First-principles data

crystal & symmetry & system & method & remark & result \\
\hline
Hf1 Pt1 Se3 Te1 & C2/m, monoclinic & 2D sheet, 1-layer & HSE06+D3(BJ) & doubtful & calculated smallest direct gap 0.874 eV \\
vacancy-ordered double perovskite Cs$_{2}$TeBr$_{6}$ & Fm$\bar{3}$m, cubic & (111) surface, 18.8-Å-thick slab & DFT-HSE06 & - & mean distance to the nearest neighbour 2.968 Å; distance between the film's outermost nuclei 16.07 Å; shortest distance between two atoms 2.690 Å \\
ordered Cd$_{0.375}$Hg$_{0.625}$O & P1, triclinic & - & SevenNet-l3i5+D3(BJ) (machine-learned potential) & - & energy of formation -0.62 eV per atom \\
P3 Sc4 Te1 & P6$_{3}$/mmc, hexagonal & - & DFT-HSE06 & - & bulk modulus 95 GPa \\
Pd4 Rh1 Ti5 & P4/mmm, tetragonal & Hf at the Ti position ($\mathrm{Hf_{Ti}}$) (site 3 of 3), 1-in-20 replacement & DFT-r2SCAN & - & substitution energy 0.08 eV \\
Ba1 Ca1 Ge1 & Pnma, orthorhombic & (100) surface, 8.5-Å-thick slab & DFT-r2SCAN & - & mean distance to the nearest neighbour 3.084 Å; distance between the film's outermost nuclei 7.438 Å; shortest distance between two atoms 2.893 Å \\
In2GaP2Sb & Cm & - & SCAN+rVV10 & doubtful: it includes the strain energy of another functional's geometry & energy of formation -0.23 eV per atom \\
Ge1 S2 & P4$_{2}$/nmc, tetragonal & Br at the S position ($\mathrm{Br_{S}}$), 1-in-16 replacement & optPBE-vdW & - & substitution energy 0.68 eV \\